When atomic sulfur adsorbed on the (111) surface of Ni [No. 225] (S* on the fcc site in the middle of the terrace (CN = 3 to terrace Ni), one adsorbate per 7.3 Å step length, non-reconstructed (332) vicinal slab, 11.3 Å terraces, close-packed B-step with a triangular microfacet) is calculated with r²SCAN+rVV10 on rescaled PBEsol geometries, the magnetic moment on the S atom is 0.1 μB.